LAK on r²SCAN geometries run on amorphous In-Zn oxide (In:Zn = 5:1), In atom (bonded to 6 O; 2.80 Å from the defect) at interstitial H (charge +1; as a hydroxyl; nearest metals In at 2.4 Å, In at 2.5 Å, In at 2.6 Å, In at 2.8 Å and In at 3.3 Å) (remark: such values missed their lab check, which had only other elements; a learned potential made the glass) finished: quadrupole coupling constant C_Q of ¹¹⁵In = 243 MHz
DFT-r2SCAN run on amorphous 5:1:3 indium-gallium-zinc oxide, O atom (of a hydroxyl; neighbours Zn at 2.03 Å (which has 4 O), In at 2.36 Å (6 O), In at 2.39 Å (6 O); H at 0.969 Å; 0.97 Å from the defect) at interstitial H (charge +1; as a hydroxyl; nearest metals Zn at 2.4 Å, In at 2.7 Å, Ga at 2.8 Å, In at 2.8 Å and Zn at 3.0 Å) (remark: not checked against measurements; a learned potential made the glass; without the cell's charged background, about 0.2 eV higher per unit of positive charge; with the core hole its sign may differ) finished: O 1s binding energy shift in the initial-state approximation, relative to the O mean in the pristine film = 0.90 eV, initial-state chemical shift of the O 1s XPS binding energy from the same atom's defect-free value = 1.02 eV
r²SCAN+rVV10 run on a free-standing (010) film of 6 cation layers cut from monoclinic (P21/c) ZrO2, with 2 × (O added as a peroxide) on each face per 27 Å² cell (remark: not checked against measurements) finished: ⟨d_bond⟩ in cation layer 1 from the surface (both faces averaged) = 2.185 Å, ⟨d_bond⟩ in cation layer 2 from the surface (both faces averaged) = 2.153 Å, ⟨d_bond⟩ in cation layer 3 from the surface (both faces averaged) = 2.138 Å
r²SCAN+rVV10 run on H-terminated Si(100)-(2×1) with one H per dimer atom, reaction Si-H* + TaCl5 → Si-TaCl4* + HCl (ligand exchange on a hydrogen-ended surface), 1.18 nm² surface cell finished: newly formed Ta–Si bond distance in the final state = 2.62 Å
r²SCAN ΔSCF on r²SCAN+rVV10 geometries run on gaseous 2,2,6,6-tetramethyl-3,5-heptanedione (enol) (Hthd), C atom (bonded to O and 2 C; C-O 1.25 Å, C-C 1.43 to 1.53 Å), free gas-phase molecule finished: C 1s ionization potential (IP, relative to vacuum, aligned to one experimental line) = 292.31 eV, ΔEB(C 1s) relative to C bound to 4 H in CH₄(g) = 1.47 eV, initial-state contribution to the carbon 1s chemical shift from carbon with 4 bonded hydrogen neighbours in CH₄ vapour = 2.85 eV, final-state component ΔE_final of the C 1s shift from C bonded to 4 H in CH₄ gas = -1.38 eV
RPBE-D3//r²SCAN+rVV10 run on atomic H adsorbed on chlorinated monoclinic HfO2(-111), with 2.3 terminal Cl and 6.9 bridging Cl per nm², coverage of 0.76 nm⁻² (remark: not checked against measurements) finished: adsorption energy E_ads (negative = exothermic) = -1.05 eV, Ead referenced to 0.5 H₂ = 1.24 eV
DFT-r2SCAN run on an O vacancy near the interface of amorphous Al2O3 on amorphous InGaZn4O7, 3.0 Å into the amorphous Al2O3 from interface 2, at a site bonded to 3 Al (remark: one site in one model; one charge is only metastable; includes a wider rearrangement of the stack; not converged with the cell's size; a lower structure may be missing; the same calculation in HSE06 missed its lab check) finished: E(+2/+1) − EV, with EV of amorphous InGaZn₄O₇ = 2.81 eV, E(+2/0) − EV, with EV of amorphous InGaZn₄O₇ = 2.26 eV
PBEsol + Boltzmann transport with a constant mean free path run on buckhornite (Pb₂BiAuTe₂S₃), r²SCAN geometry, a < c < b setting (remark: not checked against measurements; without dispersion, so weakly bound layers or chains may lie too far apart) finished: transverse ordinary magnetoresistance Δρ/ρ0 (three-axis mean, B × mean free path = 100 T·nm) = 1.7 %, transverse ordinary magnetoresistance Δρ/ρ0 (three-axis mean, B × mean free path = 1000 T·nm) = 69 %, orbital Δρ/ρ (B ∥ I, three-axis average, Bℓ = 100 T nm) = 0.36 %, orbital Δρ/ρ (B ∥ I, three-axis average, Bℓ = 1000 T nm) = 4.3 %